formula, symmetry, case, theory, surface formation energy [J/m^2]
Fe₂MnAl(112), I4mm, terminated by Fe₂MnAl over Fe₂MnAl, r2SCAN, 1.90
FeTi3S6, P-31c, "(0001) surface, ending in half a plane of Ti over 3 S", r2SCAN, 0.76
BaPd₂SnBi(100), P2₁/m, terminated by Sn over Pd, r²SCAN+rVV10, 0.91
Ca(OH)Cl(101̄0), P6₃mc, terminated by half a layer of O₂H₂ over CaCl, r2SCAN, 0.46
Zn(BF₄)₂(100), C2/c, terminated by F over F and BF, r²SCAN+rVV10, 0.11
Y5HfN6, C2/m, "(131) surface, ending in N over Y5HfN4", r2SCAN, 1.22
CuPt-type In₀.₅Ga₀.₅P(112̄0), -, terminated by InGaP₂ over InGaP₂, r2SCAN, 0.71
Bi₂CoO₃(SO₄), Pbcm, "(010) surface, terminated by half a layer of O over Co", r²SCAN+U+rVV10, 0.92
κ-Zr₉Mo₄B(0001), -, terminated by half a layer of Mo over 3 Zr, r2SCAN, 2.28
orthorhombic CaNbO₃(001), -, terminated by 2 O over O, r2SCAN, 1.37
Ca₅MgIn₆(100), Immm, terminated by Ca₅MgIn₆ over Ca₅MgIn₆, r2SCAN, 0.66
Ba₉Ge₄O(110), I4/m, terminated by Ba over Ge, r2SCAN, 0.51
ordered Ta₀.₅Nb₀.₅C(101̄1), R3̄m, terminated by half a layer of Nb over C, r2SCAN, 2.79
Zn₂GeO₄(112̄0), R3̄, terminated by O over 2 O, r2SCAN, 1.06
MgGa₂GeN₄(001), I4̄2m, terminated by half a layer of Ga over 2 N, r2SCAN, 3.05
PbCrO(BO₃), Pnma, "(001) surface, terminated by Pb over B, 2 O and O", r²SCAN+U, 0.91
BaAu₂SnS₄(011), C222₁, terminated by AuS₂ over 2 S, r²SCAN+rVV10, 0.38
Zn₄Ta₂O₉(101̄0), P3̄c1, terminated by Zn₂O₂ over O, r2SCAN, 0.95
YPSe3S, P-1, "(010) surface, ending in half a plane of S over Y", r²SCAN+rVV10, 0.30
Mg₃PdO₂(BO₃)₂(111̄), C2/m, terminated by O over 2 O, r2SCAN, 1.15
Al₂TeSe₄(101), I4/m, "terminated by Se over Al, Se and Te", r²SCAN+rVV10, 0.46
Sc₃Pt₂Ga₄(010), C2/m, terminated by Sc₃Pt₂Ga₄ over Sc₃Pt₂Ga₄, r2SCAN, 1.65
Ti₃Sn(110), Pm3̄m, terminated by half a layer of Ti over TiSn, r2SCAN, 1.76
Sr5Sn2P6, Pbam, "(110) surface, ending in Sr over P, Sr and SnP2", r²SCAN+rVV10, 0.91
CaHfPt₂(102), P4/mmm, terminated by Pt over CaHf, r2SCAN, 1.29
TmBi₂O₄Br(102), P4/mmm, terminated by O over O and Bi, r2SCAN, 0.58
YNiGe3, Cmmm, "(001) surface, ending in half a plane of YGe over NiGe2", r2SCAN, 1.58
LaAgTiO₄(001), P4/nmm, terminated by Ag over O, r2SCAN, 0.52
Ca₂Pd₂Al(100), C2/c, terminated by Ca over Pd, r2SCAN, 0.96
Zr₆ON(101̄1), R3̄, terminated by half a layer of O over Zr, r2SCAN, 1.91
Nb₂PdSe₂S₄(201̄), C2/m, terminated by S over Se, r²SCAN+rVV10, 0.20
triclinic Ca₅(AsO₄)₃F apatite(100), -, "terminated by half a layer of Ca over 2 O, O and Ca₃As₃O₄F", r2SCAN, 0.67